Simulation summary

With G0W0@ωB97X-D3(BJ)//ωB97X-D3(BJ), we obtain for gaseous PtF6 (name: platinum hexafluoride) (remark: not checked against measurements) an EB of occupied level 13 (numbered from the HOMO, degenerate levels grouped) of 19.6 eV, an EB of occupied level 14 (numbered from the HOMO, degenerate levels grouped) of 20.0 eV, an EB of occupied level 15 (numbered from the HOMO, degenerate levels grouped) of 20.3 eV, an EB of occupied level 16 (numbered from the HOMO, degenerate levels grouped) of 20.6 eV, an EB of occupied level 17 (numbered from the HOMO, degenerate levels grouped) of 20.9 eV and an EB of occupied level 18 (numbered from the HOMO, degenerate levels grouped) of 37.3 eV.

With G0W0@ωB97X-D3(BJ)//ωB97X-D3(BJ), we obtain for gaseous MnCp(CO)2(OH2) (name: aquadicarbonyl(cyclopentadienyl)manganese) (remark: not checked against measurements) an EB of occupied level 13 (numbered from the HOMO, degenerate levels grouped) of 15.2 eV, an EB of occupied level 14 (numbered from the HOMO, degenerate levels grouped) of 16.2 eV, an EB of occupied level 15 (numbered from the HOMO, degenerate levels grouped) of 17.5 eV, an EB of occupied level 16 (numbered from the HOMO, degenerate levels grouped) of 17.7 eV, an EB of occupied level 17 (numbered from the HOMO, degenerate levels grouped) of 18.0 eV and an EB of occupied level 18 (numbered from the HOMO, degenerate levels grouped) of 18.1 eV.

With G0W0@ωB97X-D3(BJ)//ωB97X-D3(BJ), we obtain for gaseous PtCp2 (name: bis(cyclopentadienyl)platinum) (remark: not checked against measurements) an EB of occupied level 13 (numbered from the HOMO, degenerate levels grouped) of 14.0 eV, an EB of occupied level 14 (numbered from the HOMO, degenerate levels grouped) of 14.7 eV, an EB of occupied level 15 (numbered from the HOMO, degenerate levels grouped) of 17.3 eV, an EB of occupied level 16 (numbered from the HOMO, degenerate levels grouped) of 17.8 eV, an EB of occupied level 17 (numbered from the HOMO, degenerate levels grouped) of 22.0 eV and an EB of occupied level 18 (numbered from the HOMO, degenerate levels grouped) of 22.6 eV.

Calculations on gaseous Ge(OMe)3 (name: trimethoxogermanium) with G0W0@ωB97X-D3(BJ)//ωB97X-D3(BJ) (remark: not checked against measurements) yield an EB of occupied level 13 (numbered from the HOMO, degenerate levels grouped) of 15.5 eV, an EB of occupied level 14 (numbered from the HOMO, degenerate levels grouped) of 16.1 eV, an EB of occupied level 15 (numbered from the HOMO, degenerate levels grouped) of 17.9 eV, an EB of occupied level 16 (numbered from the HOMO, degenerate levels grouped) of 22.3 eV, an EB of occupied level 17 (numbered from the HOMO, degenerate levels grouped) of 30.4 eV and an EB of occupied level 18 (numbered from the HOMO, degenerate levels grouped) of 31.1 eV.

With G0W0@ωB97X-D3(BJ)//ωB97X-D3(BJ), we obtain for gaseous Ir(thd)(CO) (name: carbonyl(2,2,6,6-tetramethyl-3,5-heptanedionato)iridium) (remark: not checked against measurements) an EB of occupied level 13 (numbered from the HOMO, degenerate levels grouped) of 13.9 eV, an EB of occupied level 14 (numbered from the HOMO, degenerate levels grouped) of 13.9 eV, an EB of occupied level 15 (numbered from the HOMO, degenerate levels grouped) of 14.4 eV, an EB of occupied level 16 (numbered from the HOMO, degenerate levels grouped) of 14.7 eV, an EB of occupied level 17 (numbered from the HOMO, degenerate levels grouped) of 14.9 eV and an EB of occupied level 18 (numbered from the HOMO, degenerate levels grouped) of 15.1 eV.

With G0W0@ωB97X-D3(BJ)//ωB97X-D3(BJ), we obtain for gaseous CrO2H(NMe2) (name: (dimethylamido)hydridodioxochromium) (remark: not checked against measurements) an EB of occupied level 13 (numbered from the HOMO, degenerate levels grouped) of 16.6 eV, an EB of occupied level 14 (numbered from the HOMO, degenerate levels grouped) of 17.0 eV, an EB of occupied level 15 (numbered from the HOMO, degenerate levels grouped) of 21.2 eV, an EB of occupied level 16 (numbered from the HOMO, degenerate levels grouped) of 24.0 eV, an EB of occupied level 17 (numbered from the HOMO, degenerate levels grouped) of 27.8 eV and an EB of occupied level 18 (numbered from the HOMO, degenerate levels grouped) of 28.2 eV.

Calculations on gaseous NCl2 (name: nitrogen dichloride) with G0W0@ωB97X-D3(BJ)//ωB97X-D3(BJ) (remark: not checked against measurements) yield an EB of occupied level 13 (numbered from the HOMO, degenerate levels grouped) of 22.5 eV, an EB of occupied level 14 (numbered from the HOMO, degenerate levels grouped) of 26.6 eV, an EB of occupied level 15 (numbered from the HOMO, degenerate levels grouped) of 30.2 eV and an EB of occupied level 16 (numbered from the HOMO, degenerate levels grouped) of 31.0 eV.

Calculations on gaseous In(NCO)2 (name: bis(isocyanato)indium) with G0W0@ωB97X-D3(BJ)//ωB97X-D3(BJ) (remark: not checked against measurements) yield an EB of occupied level 13 (numbered from the HOMO, degenerate levels grouped) of 33.7 eV.

Calculations on gaseous Zr(NMe2)3 (name: tris(dimethylamido)zirconium) with G0W0@ωB97X-D3(BJ)//ωB97X-D3(BJ) (remark: not checked against measurements) yield an EB of occupied level 13 (numbered from the HOMO, degenerate levels grouped) of 22.7 eV, an EB of occupied level 14 (numbered from the HOMO, degenerate levels grouped) of 26.8 eV and an EB of occupied level 15 (numbered from the HOMO, degenerate levels grouped) of 35.4 eV.

Calculations on gaseous WCl5(thf) (name: pentachloro(tetrahydrofuran)tungsten) with G0W0@ωB97X-D3(BJ)//ωB97X-D3(BJ) (remark: not checked against measurements) yield an EB of occupied level 13 (numbered from the HOMO, degenerate levels grouped) of 13.5 eV, an EB of occupied level 14 (numbered from the HOMO, degenerate levels grouped) of 13.6 eV, an EB of occupied level 15 (numbered from the HOMO, degenerate levels grouped) of 13.7 eV, an EB of occupied level 16 (numbered from the HOMO, degenerate levels grouped) of 13.9 eV, an EB of occupied level 17 (numbered from the HOMO, degenerate levels grouped) of 14.4 eV and an EB of occupied level 18 (numbered from the HOMO, degenerate levels grouped) of 14.8 eV.

With G0W0@ωB97X-D3(BJ)//ωB97X-D3(BJ), we obtain for gaseous Ni(EtCp)(OH) (name: (ethylcyclopentadienyl)(hydroxo)nickel) (remark: not checked against measurements) an EB of occupied level 13 (numbered from the HOMO, degenerate levels grouped) of 12.4 eV, an EB of occupied level 14 (numbered from the HOMO, degenerate levels grouped) of 12.4 eV, an EB of occupied level 15 (numbered from the HOMO, degenerate levels grouped) of 12.7 eV, an EB of occupied level 16 (numbered from the HOMO, degenerate levels grouped) of 12.9 eV, an EB of occupied level 17 (numbered from the HOMO, degenerate levels grouped) of 13.0 eV and an EB of occupied level 18 (numbered from the HOMO, degenerate levels grouped) of 13.2 eV.

With G0W0@ωB97X-D3(BJ)//ωB97X-D3(BJ), we obtain for gaseous Hf(tBu)(OMe)3 (name: (tert-butyl)trimethoxohafnium) (remark: not checked against measurements) an EB of occupied level 13 (numbered from the HOMO, degenerate levels grouped) of 17.3 eV, an EB of occupied level 14 (numbered from the HOMO, degenerate levels grouped) of 21.8 eV, an EB of occupied level 15 (numbered from the HOMO, degenerate levels grouped) of 21.9 eV, an EB of occupied level 16 (numbered from the HOMO, degenerate levels grouped) of 24.5 eV and an EB of occupied level 17 (numbered from the HOMO, degenerate levels grouped) of 30.0 eV.

Calculations on gaseous BMe2(AsH3) (name: (arsine)dimethylboron) with G0W0@ωB97X-D3(BJ)//ωB97X-D3(BJ) (remark: not checked against measurements) yield an EB of occupied level 13 (numbered from the HOMO, degenerate levels grouped) of 21.4 eV, an EB of occupied level 14 (numbered from the HOMO, degenerate levels grouped) of 21.5 eV, an EB of occupied level 15 (numbered from the HOMO, degenerate levels grouped) of 21.6 eV and an EB of occupied level 16 (numbered from the HOMO, degenerate levels grouped) of 22.5 eV.

With G0W0@ωB97X-D3(BJ)//ωB97X-D3(BJ), we obtain for gaseous ZrCl3(OCH2CF3) (name: trichloro(2,2,2-trifluoroethoxo)zirconium) (remark: not checked against measurements) an EB of occupied level 13 (numbered from the HOMO, degenerate levels grouped) of 17.4 eV, an EB of occupied level 14 (numbered from the HOMO, degenerate levels grouped) of 17.5 eV, an EB of occupied level 15 (numbered from the HOMO, degenerate levels grouped) of 19.6 eV, an EB of occupied level 16 (numbered from the HOMO, degenerate levels grouped) of 20.8 eV, an EB of occupied level 17 (numbered from the HOMO, degenerate levels grouped) of 22.9 eV and an EB of occupied level 18 (numbered from the HOMO, degenerate levels grouped) of 24.6 eV.

With G0W0@ωB97X-D3(BJ)//ωB97X-D3(BJ), we obtain for gaseous ZrEtCl (name: chloro(ethyl)zirconium) (remark: not checked against measurements; a ground state's spin is unsure) an EB of occupied level 13 (numbered from the HOMO, degenerate levels grouped) of 36.8 eV.

Calculations on gaseous Ru(MeCp)(NH2) (name: amido(methylcyclopentadienyl)ruthenium) with G0W0@ωB97X-D3(BJ)//ωB97X-D3(BJ) (remark: not checked against measurements) yield an EB of occupied level 13 (numbered from the HOMO, degenerate levels grouped) of 14.6 eV, an EB of occupied level 14 (numbered from the HOMO, degenerate levels grouped) of 15.4 eV, an EB of occupied level 15 (numbered from the HOMO, degenerate levels grouped) of 16.9 eV, an EB of occupied level 16 (numbered from the HOMO, degenerate levels grouped) of 17.9 eV, an EB of occupied level 17 (numbered from the HOMO, degenerate levels grouped) of 21.5 eV and an EB of occupied level 18 (numbered from the HOMO, degenerate levels grouped) of 22.6 eV.

Calculations on gaseous PtMe2(cod) (name: (1,5-cyclooctadiene)dimethylplatinum) with G0W0@ωB97X-D3(BJ)//ωB97X-D3(BJ) (remark: not checked against measurements) yield an EB of occupied level 13 (numbered from the HOMO, degenerate levels grouped) of 13.7 eV, an EB of occupied level 14 (numbered from the HOMO, degenerate levels grouped) of 14.5 eV, an EB of occupied level 15 (numbered from the HOMO, degenerate levels grouped) of 14.8 eV, an EB of occupied level 16 (numbered from the HOMO, degenerate levels grouped) of 15.1 eV, an EB of occupied level 17 (numbered from the HOMO, degenerate levels grouped) of 15.8 eV and an EB of occupied level 18 (numbered from the HOMO, degenerate levels grouped) of 16.9 eV.

With G0W0@ωB97X-D3(BJ)//ωB97X-D3(BJ), we obtain for gaseous BCl3(PMe3) (name: trichloro(trimethylphosphine)boron) an EB of occupied level 13 (numbered from the HOMO, degenerate levels grouped) of 19.5 eV.

With G0W0@ωB97X-D3(BJ)//ωB97X-D3(BJ), we obtain for gaseous SiCpMe3 (name: (cyclopentadienyl)trimethylsilane) an EB of occupied level 13 (numbered from the HOMO, degenerate levels grouped) of 17.6 eV and an EB of occupied level 14 (numbered from the HOMO, degenerate levels grouped) of 18.0 eV.

With G0W0@ωB97X-D3(BJ)//ωB97X-D3(BJ), we obtain for gaseous WCl5(SH) (name: pentachloro(sulfanyl)tungsten) (remark: not checked against measurements) an EB of occupied level 13 (numbered from the HOMO, degenerate levels grouped) of 23.0 eV, an EB of occupied level 14 (numbered from the HOMO, degenerate levels grouped) of 24.8 eV, an EB of occupied level 15 (numbered from the HOMO, degenerate levels grouped) of 25.3 eV and an EB of occupied level 16 (numbered from the HOMO, degenerate levels grouped) of 26.0 eV.